formula & space group & case & theory & remark & result \\
\hline
Cr$_{4}$Hf$_{2}$Ge$_{5}$ & #72 & neutral Cr on the Hf site, 44-atom supercell, elemental reference states & PBEsol & - & defect formation energy 1.85 eV \\
Sc$_{2}$Mn$_{2}$CSi$_{2}$ & #139 & neutral C vacancy defect, 35-atom supercell & r2SCAN+rVV10 & doubtful & density of states within about 0.4 eV of the Fermi level 0.668 states/eV per atom; spin polarisation near the Fermi level -1.97 %; net spin moment of the cell 15.54 μB; largest spin moment on one atom 2.404 μB \\
wolframite-type ScTaO$_{4}$ & - & substitutional Cd impurity at the Sc site, 1 of 4 replaced & r²SCAN & - & lattice constant a 4.840 Å; lattice constant b 5.742 Å; lattice constant c 5.145 Å; mean distance from the doped site to its 6 nearest neighbours 2.233 Å; change in volume per atom 2.274 % \\
Fe2Pt3Ni3 & F222 & neutral Pt vacancy (next to 4 Fe, 6 Ni and 2 Pt), 32-atom cell & HSEsol & doubtful: the cells may be in different spin or electronic states, so their differences needn't come from the stated change & density of states within about 0.4 eV of the Fermi level 0.232 states/eV per atom; spin polarisation near the Fermi level -17.49 %; net spin moment of the cell 44.05 μB \\